First-principles data

| Formula | System | Functional | Remark | ¹⁷O C_Q [MHz] |
|---|---|---|---|---|
| amorphous mixed oxide of indium, gallium and zinc in the atomic proportions 2:1:2 | O atom (bonded to 4 Zn; 3.47 Å from the defect) at an O vacancy holding one H (charge -1; as H on metal; the missing O was bonded to 1 Ga and 3 Zn; nearest metals Zn at 1.7 Å, Ga at 2.1 Å, Zn at 2.5 Å, Zn at 2.8 Å and In at 2.8 Å) | LAK on r²SCAN geometries | such values missed their lab check; a learned potential made the glass; it may ionize in a larger cell; metals trap two of the electrons, and in HSE06 such forms are almost never as stable as charge +1 | 2.14 |